Crystal, Space group, System, Theory, Computed band gap [eV]
Pd2ZrHf3, P4mm, "(110) slab, 9.3 Å thin film", N12-SX, 0.00
Pd3RuSi2Ge2, Pm, -, optPBE-vdW, 0.00
Ag4Cu5, -, "(001) film, about 12 Å thick ({531} on the underlying cubic axes), with Al for the outermost Ag", HSE06 hybrid DFT, 0.00
Al2CuCo, Cmme, -, HSEsol, 0.00
FeFr3F6, Fm-3m, "(110) slab, 6.8 Å thin film", HSE06 hybrid DFT, 5.34
Hf4CN3, P-3m1, -, r2SCAN+D3(BJ)-ATM, 0.00
CuMgBa, P4/nmm, "(100) slab, 6.5 Å thin film", r2SCAN meta-GGA, 0.00
GaPt2Zr2, C2/c, "(100) slab, 13.3 Å thin film", DFT-LDA, 0.00